According to HSE06+D3, Li₄SrSb₂ (R-3m) has a heat of formation of -0.95 eV per atom.
According to r2SCAN meta-GGA, disodium trisilicate (Cmc2₁) has a heat of formation of -2.79 eV per atom.
According to r2SCAN meta-GGA, Ir₂Cu₂Au₂Be₂Al (I4/mmm) has a heat of formation of -0.43 eV per atom.
At the r2SCAN meta-GGA level, Zr₄CN₃ (Pm-3m) shows a heat of formation of -1.74 eV per atom.